Calculated properties

| formula | space group | system | method | remark | result |
|---|---|---|---|---|---|
| Ge2Mg4PdPt | P-6m2, hexagonal | - | r2SCAN | - | volume per atom 17.7 Å^3/atom |
| Y4AsP2Se | P2/m | +0.75% biaxial strain in the (001) plane | r2SCAN | - | volume per atom 23.8 Å^3/atom |
| CaCdK2Sb2 | P-4m2, tetragonal | - | PBEsol | - | wavenumber of the lowest-lying optical phonon at the Brillouin zone centre (negative if imaginary) 70.66 1/cm |
| AlCuOs | P4/nmm, tetragonal | - | PBEsol | - | volume per atom 13.0 Å^3/atom |
| Pb2Cd2S3Te | Pm | +3% uniaxial strain along [010] | r2SCAN | without LO-TO splitting | ω_max(Γ) 286 1/cm |
| SrVF6 | R-3m | - | WC | - | largest on-site spin moment 0.938 μ_B |
| AuNb4 | Fmmm, orthorhombic | - | PBEsol | - | wavenumber of the lowest-lying optical phonon at the Brillouin zone centre (negative if imaginary) 38.17 1/cm |
| CHf3N3Zr | Pm-3m, cubic | biaxially strained by -0.8% in the (110) plane | r2SCAN | - | computed E_gap 0.00 eV |
| AlBa2Ge | R3m, rhombohedral | - | TM | - | volume per atom 37.2 Å^3/atom |
| FeMn4 | I4/m | at 12 GPa | r²SCAN+SOC | - | N(E) within ~0.4 eV of E_F 0.860 states/eV per atom; largest on-site spin moment 2.193 μ_B; largest absolute orbital contribution to an atom's magnetic moment 0.030 μ_B |
| HfZrSi | P4/nmm | - | HISS | - | bulk modulus B 131 GPa |
| Bi2Ga3InP2 | Pm, monoclinic | - | r2SCAN | - | volume per atom 26.9 Å^3/atom |
| CrF6Y | R-3, rhombohedral | biaxially strained by -4.5% in the (0001) plane | HSE06 | doubtful: two programs disagree under PBEsol | unit-cell parameter c 14.35 angstrom; strain perpendicular to the (0001) plane 1.652 % |
| SbNTe | P21/c | +2% biaxial strain in the (001) plane | PET-OMat-S+D3(BJ) (machine-learned potential) | doubtful: it relaxed to a cell whose proportions differ from the given one's by over 8% | wavenumber of the lowest-lying optical phonon at the Brillouin zone centre (negative if imaginary) -40.47 1/cm |
| CdAu2Ag6Zn3 | C2/m | - | r2SCAN | - | N(E) within ~0.4 eV of E_F 0.258 states/eV per atom; highest zone-center phonon frequency of the computed cell 178.1 1/cm; excess enthalpy over a mechanical mixture of P4/mmm AuAg2Zn and P4/mmm CdAg2Zn 3.291 meV/atom |
| B3CCo8 | P422, tetragonal | - | LDA | - | N(E) within ~0.4 eV of E_F 1.104 states/eV per atom; degree of spin polarisation around E_F -38.51 %; largest on-site spin moment 0.766 μ_B |